| compound | space group | functional | result |
|---|---|---|---|
| CaPtTeO6 | P312 | DFT (r2SCAN) | mean on site force constant (Ca) 109 N/m; mean on site force constant (Pt) 734 N/m; mean on site force constant (Te) 698 N/m; mean on site force constant (O) 246 N/m |
| Na2TiCl4 | Pbam | r2SCAN+U | mean on site force constant (Na) 30 N/m; mean on site force constant (Ti) 119 N/m; mean on site force constant (Cl) 59 N/m |
| MgMnAsO6 | P-31c | r2SCAN+U | mean on site force constant (Mg) 110 N/m; mean on site force constant (Mn) 405 N/m; mean on site force constant (As) 352 N/m; mean on site force constant (O) 238 N/m |
| Sb3AsS6 | P21/m | r2SCAN+rVV10 | mean on site force constant (Sb) 117 N/m; mean on site force constant (As) 110 N/m; mean on site force constant (S) 93 N/m |
| β-MnNi | - | DFT (r2SCAN) | mean on site force constant (Mn) 160 N/m; mean on site force constant (Ni) 144 N/m |
| Ga2Hf5N3 | R-3m | DFT (r2SCAN) | mean on site force constant (Ga) 97 N/m; mean on site force constant (Hf) 239 N/m; mean on site force constant (N) 213 N/m |
| GaVO3 | Cmcm | r2SCAN+U | mean on site force constant (Ga) 362 N/m; mean on site force constant (V) 285 N/m; mean on site force constant (O) 249 N/m |
| GeO | P212121 | DFT (r2SCAN) | mean on site force constant (Ge) 199 N/m; mean on site force constant (O) 174 N/m |
| Co2Te3O8 | C2/c | r2SCAN+U | mean on site force constant (Co) 166 N/m; mean on site force constant (Te) 432 N/m; mean on site force constant (O) 208 N/m |
| botallackite (Cu2(OH)3Cl) | - | r2SCAN+rVV10 | mean on site force constant (Cu) 218 N/m; mean on site force constant (O) 409 N/m; mean on site force constant (H) 260 N/m; mean on site force constant (Cl) 43 N/m |
| zircon-type DyAsO4 | - | DFT (r2SCAN) | mean on site force constant (Dy) 241 N/m; mean on site force constant (As) 807 N/m; mean on site force constant (O) 272 N/m |
| AuGaO2 | R-3m | DFT (r2SCAN) | mean on site force constant (Au) 176 N/m; mean on site force constant (Ga) 262 N/m; mean on site force constant (O) 226 N/m |